ZrSiO4 (I41/amd), Ta migration by the interstitial mechanism, path: the lowest for long-range travel along one line, charge +2 by PBEsol (remark: the supercell may bias an open shell's anisotropy; not checked against measurements) -> dE_m/dε for in-plane biaxial strain, (001) plane (ε > 0 in tension) -110 meV/%, min. dE_m/dε over orientations (uniaxial stress ∥ [100], tensile ε > 0) -57 meV/%, largest (most positive) strain coefficient of the migration energy among orientations, under uniaxial tension along [100] -47 meV/%
HfSiO4 (I41/amd), Fe migration by the interstitial mechanism, path: the lowest for long-range travel along one line, charge +3 by r²SCAN (remark: the supercell may bias an open shell's anisotropy; not checked against measurements) -> dE_m/dε for in-plane biaxial strain, (001) plane (ε > 0 in tension) -49 meV/%, strain coefficient of the migration energy under uniaxial tension along [100] -23 meV/%